First-principles data

Within HSE, RbCsO2 in Aem2 (C2 configuration, 50% heteroatomic pairs) is found to have a configurational energy (C2/c ordering taken as zero) of -0.043 meV atom⁻¹.